We ran r2SCAN meta-GGA on a Nb4 W5(1 1 0) slab (I4/mmm, no. 139) and found that its work function is 4.66 eV.
When Ba1 Cu1 Nd1 Te3 (Cmcm, no. 63) is calculated with r2SCAN meta-GGA, the density is 6.12 g/cm³ and the energy above competing phases is -32 meV/atom.